First-principles data

## YbScRh2Te2 (P-4m2)
r2SCAN results
remark: doubtful: two programs disagree under PBEsol
DOS within ~0.2 eV of EF: 0.535 states/eV per atom